Calculated properties

With WC, we obtain for a neutral Al-on-Fe antisite in FeAl5 [I4/mcm] (24-atom cell, Al-rich) (remark: doubtful: it includes the strain energy of another functional's geometry) an E_form of 0.64 eV.